{"formula": "diamond-cubic Ge", "sg": "#227", "case": "complex of substitutional bismuth and substitutional carbon (Bi_Ge–C_Ge), at the measured lattice, charge 0, spin 1/2, about C3v symmetry, nucleus: Bi with 1 C at 2.56 Å and 3 Ge at 2.71 to 2.72 Å, part of the defect, 2.56 Å from the atom with the most spin", "xc": "r²SCAN on HSE06 geometries", "remark": "the isotropic part lacks core polarization", "Fermi contact hyperfine coupling of ²⁰⁹Bi [MHz]": 7402, "b for ²⁰⁹Bi (A∥ = a + 2b) [MHz]": -13.0}